Calculated properties

| crystal | space group | case | method | result |
|---|---|---|---|---|
| CoCsF3 | P63/mmc, no. 194 | (11-20) surface plane, film 9.3 angstroms in thickness | DFT (PBEsol) | surface energy 0.25 J/m² |
| wurtzite-stannite HgCu2SiSe4 | - | Nb dopant on a Si site (Nb_Si), 1 out of 4 | TM | net spin moment of the cell 0.926 μB; largest spin moment on one atom 0.554 μB |
| Al4AgNi3 | R3m, no. 160 | - | DFT (PBEsol) | volume 13.8 Å³ per atom |
| ordered Hf0.5Zr0.5Ge | Pmc21, no. 26 | (010) surface plane, film 10.7 angstroms in thickness | r2SCAN+SOC | work function 3.81 eV |